{"compound": "CdZnSiO₄", "space_group": "Imma, no. 74", "method": "PBE+D3(BJ)", "mean electron mass [electron masses]": 0.25}